[r²SCAN+rVV10] a shorted capacitor of tetragonal (P4mm) PbZr0.5Ti0.5O3 (001) between SrO-ended SrMoO3(001) electrodes, 17 cation planes thick, ending in (Zr,Ti)O2, ordered alloy, cubic perovskite SrMoO3 strained to fit the film, abrupt single-domain model, at the interface that the polarization points toward (remark: not checked against measurements): interfacial Zr–Sr contact density (Zr in the film, Sr in the electrode) = 12.6 per nm², shortest distance from a film zirconium atom to an electrode strontium atom = 3.59 Å, mean separation of film Zr and electrode Sr atoms in contact across the interface = 3.59 Å, interfacial Pb–Sr contact density (Pb in the film, Sr in the electrode) = 6.3 per nm², shortest distance from a film lead atom to an electrode strontium atom = 4.07 Å, mean separation of film Pb and electrode Sr atoms in contact across the interface = 4.07 Å